* CdMgSTe (I-4m2): DFT (r2SCAN) lattice constant a 5.730 Å, lattice constant c 11.38 Å, density 5.269 g/cm³, mean distance to the nearest neighbour 2.666 Å, shortest distance from Cd to its first shell of neighbours 2.641 Å, longest distance from Cd to its first shell of neighbours 3.050 Å
* LiMgFeO3 (Imm2), uniaxially strained by +1.5% along [001]: SCAN magnetic moment 0.00 μB/atom
* Hf5Bi4 (I4/m), ε_biax = -0.8% in the (001) plane: MACE-MPA-0 (machine-learned potential) energy relative to the unstrained cell 0.932 meV/atom, mean in-plane stress, positive in tension -0.730 GPa
* Pb2MnO3 (P-3m1): rMS-RPBEl calculated band gap 0.00 eV
* LuAg2 (P6/mmm): DFT (PBEsol) calculated band gap 0.00 eV
* Co5Al7 (Amm2), [100]–[010] shear strain: +3%: DFT (r2SCAN) density of states within about 0.4 eV of the Fermi level 0.715 states/eV per atom, spin polarisation near the Fermi level -34.14 %, largest spin moment on one atom 1.252 μB
* Pd2TeSeO6 (Cm), +2% uniaxial strain along [010]: rVV10 calculated band gap 0.94 eV
* Ge3SnC4 (Pm): DFT (PBEsol) density of states within about 0.2 eV of the Fermi level 0.263 states/eV per atom
* Gd3NiAl3Ge2 (P-62m): DFT (PBEsol) density of states within about 0.2 eV of the Fermi level 0.567 states/eV per atom, spin polarisation near the Fermi level -7.34 %, largest spin moment on one atom 6.815 μB
* NbW6Mo (P4/mmm): DFT (r2SCAN) density of states within about 0.2 eV of the Fermi level 0.351 states/eV per atom
* V2Cu (Fmmm), +0.8% biaxial strain in the (001) plane: SG4 density of states within about 0.2 eV of the Fermi level 0.837 states/eV per atom, mean Fermi velocity 3.269 10⁵ m/s, energy relative to the unstrained cell 1.321 meV/atom, mean in-plane stress, positive in tension 2.065 GPa
* Hf3CrN4 (R-3m): DFT (PBEsol) density of states within about 0.2 eV of the Fermi level 0.267 states/eV per atom, spin polarisation near the Fermi level -25.71 %, largest spin moment on one atom 1.919 μB
* C28H30O2S2 (P-1), P = 1.5 GPa: vdW-DF2 hole mass (harmonic mean over directions) 1.846 m_e
* Hf2Pt3Ru3 (Pmmm): MACE-MPA-0 (machine-learned potential) shear modulus (Hill average) 102.5 GPa, Young's modulus (Hill average) 268.0 GPa, Poisson's ratio (Hill average) 0.308, longitudinal speed of sound in a polycrystal 4.756 km/s, transverse speed of sound in a polycrystal 2.506 km/s, elastic Debye temperature 332.2 K
* pyrite-type platinum pernitride, ε_biax = -0.5% in the (111) plane: hybrid DFT (HSE06) volume 9.1 Å³/atom
* K4Li2AlGaP4 (I222): DFT (PBEsol) (remark: doubtful) hole mass (harmonic mean over directions) 1.648 m_e